First-principles data

Compound	Space group	Case	Functional	Result
NaGeO(OH)$_3$	#148	-	r²SCAN+rVV10	density ρ 2.92 g/cm^3; E$_{compound}$ − E$_{competing}$ phases 18 meV/atom; cohesion energy 4.13 eV atom⁻¹
Nb$_3$OsN	#204	(301) slab	r2SCAN	γ$_{surf}$ 2.38 J m-2
NaTlCaLu$_4$O$_8$	#13	-	r2SCAN	density ρ 7.79 g/cm^3; E$_{compound}$ − E$_{competing}$ phases 84 meV/atom; cohesion energy 6.18 eV atom⁻¹
PbO	#148	-	HSE06	magnetization M 0.00 μB per atom